DFT results

CoAu5 (Cmmm) was studied in r2SCAN+rVV10 (remark: not the ground state), where its magnetization M equals 0.3 Bohr magnetons per atom.